First-principles data

Within DFT (PBE), LaMnFeIr2As12 [P-1] is found to have an enthalpy of formation of -0.48 eV per atom.
Within PET-MAD-S 1.6 (machine-learned potential), KNa2Au3Sb2 [R3m] is found to have an enthalpy of formation of -0.43 eV per atom.
Ge4S3Se5 [C2] was studied in DFT (PBEsol) (remark: doubtful: it includes the strain energy of another functional's geometry), where its enthalpy of formation equals -0.25 eV per atom.
Within rev-vdW-DF2, SnGeBi4Te8 [C2/m] is found to have an enthalpy of formation of -0.22 eV per atom.
Within SevenNet-0 (machine-learned potential), CoNiGeSi [Pmm2] is found to have an enthalpy of formation of -0.33 eV per atom.
Li4NH [I41/a] was studied in vdW-DF2, where its enthalpy of formation equals -0.66 eV per atom.
Within LAK, EuVSe4 [I4_1/amd] (remark: doubtful: it includes the strain energy of another functional's geometry) is found to have an enthalpy of formation of -0.96 eV per atom.
Within DFT (r2SCAN), Hf2Ta2NbC5 [R-3m] is found to have an enthalpy of formation of -0.92 eV per atom.